Calculated properties

| Formula | Symmetry | Method | CBM effective mass [m0] |
|---|---|---|---|
| Rb₂CaClI₃ | Immm | MS2 | 0.38 |